{"formula": "triclinic RuSn4P4", "sg": "P1", "xc": "PET-OMat-S (machine-learned potential)", "Hill-averaged shear modulus G_H [GPa]": 46.90, "polycrystalline Young's modulus (Hill) [GPa]": 117.3, "maximum zone-centre phonon frequency ω_max of the modelled cell [1/cm]": 345.4, "Poisson's ratio (Voigt–Reuss–Hill average)": 0.251, "isotropic aggregate V_P [km/s]": 4.962, "v_t (polycrystal) [km/s]": 2.863}
{"formula": "monoclinic Ni7PdGe2Si6", "sg": "Pm", "case": "neutral Ge self-interstitial, 32-atom supercell, referenced to the pure elements", "xc": "vdW-DF2", "remark": "doubtful: it includes the strain energy of another functional's geometry", "formation energy E_f [eV]": 6.21}
{"formula": "monoclinic NiVGe", "sg": "P2_1/m", "case": "(100) facet, 10.9 Å thick layer", "xc": "r²SCAN+rVV10", "work function φ [eV]": 4.37}
{"formula": "cubic iron (Fe)", "sg": "Fm-3m", "case": "(111) facet, 9.8 Å thick layer", "xc": "GGA-PBEsol", "remark": "doubtful", "E_surf [J m-2]": 2.97, "observed": "Fe (phase not stated): mean surface energy = 2 J/m² (solid, at elevated temperature)"}